crystal & case & method & remark & charge state at the electrode's Fermi level [e] & number of Bader electrons that the electrode gains from the defect & length of the C atom's shortest bond, to Hf [Å] & Bader charge of the C atom [e] \\
\hline
C replacing O in the TiN(001)/m-HfO$_{2}$(010)/TiN(001) MIM stack & in m-HfO$_{2}$, 9.3 Å from the outermost atomic plane of the electrode at interface 1, coordinated by 3 Hf, 9.4×10¹³ cm⁻² & HSE06 & one site in one model & -2 & -0.97 & 2.07 & -1.97 \\